Calculated properties

Q: What does GGA-PBEsol give for SrCaSc2As2O2 [Pm] (on the lattice of SrCaSc2P2O2)?
A: The theoretical E_g (direct) is 0.489 eV.